DFT results

Si<sub>4</sub>GeSn<sub>3</sub> (space group P2)
functional: AM05
density of states within about 0.2 eV of the Fermi level: 0.035 states/eV per atom

Y-Mg-Pd compound YMgPd<sub>6</sub> (space group P4/mmm)
functional: PBEsol+SOC
density of states within about 0.2 eV of the Fermi level: 0.939 states/eV per atom

Zr4GaN2S (space group P-6m2)
functional: PBEsol
density of states within about 0.2 eV of the Fermi level: 0.385 states/eV per atom
shear modulus (Hill average): 92.25 GPa
Young's modulus (Hill average): 234.1 GPa
elastic constant C11: 267.4 GPa
elastic constant C12: 121.1 GPa
elastic constant C13: 116.2 GPa

SrCuGe<sub>3</sub> (strontium copper germanide) (space group I4mm), on the lattice of SrPtGe3
functional: HISS
density of states within about 0.2 eV of the Fermi level: 0.183 states/eV per atom